DFT results

ordered Sr₂CaSn₀.₅Ge₀.₅Se₄ [#12] (under +3.6% shear between [001] and [010]) was studied in r2SCAN (remark: doubtful), where its orientationally averaged effective hole mass (harmonic average) equals 0.766 m_0.

Within PBEsol, LiMgFeO3 [Imm2] (-1.5% uniaxial strain along [001]) (remark: doubtful: it relaxed to a cell whose proportions differ from the given one's by over 8%) is found to have an orientationally averaged effective hole mass (harmonic average) of 1.531 m_0, a largest local magnetic moment (spin contribution) of 3.805 μB, an elastic strain energy of 1.500 meV/atom and a uniaxial stress (tension positive) of -3.356 GPa.

SbN₉ [#148] was studied in r2SCAN+rVV10 (remark: doubtful), where its orientationally averaged effective hole mass (harmonic average) equals 1.618 m_0.

Within MS0, BaNiSe₂O₈ [#148] (remark: doubtful) is found to have an orientationally averaged effective hole mass (harmonic average) of 3.027 m_0.

Within rVV10, SnH₃Br [#36] is found to have an orientationally averaged effective hole mass (harmonic average) of 1.117 m_0.

RbY2TlSe4 [P-6m2] (+2% biaxial strain in the (11-20) plane) was studied in PBEsol, where its orientationally averaged effective hole mass (harmonic average) equals 0.569 m_0, its elastic strain energy equals 5.557 meV/atom and its average in-plane stress (tensile positive) equals 1.558 GPa.

Within AM05, YSc3In2N6 [Amm2] (remark: doubtful) is found to have an orientationally averaged effective hole mass (harmonic average) of 0.438 m_0.

mercury(I) bromide (HgBr) [#139] was studied in HLE17, where its orientationally averaged effective hole mass (harmonic average) equals 1.469 m_0.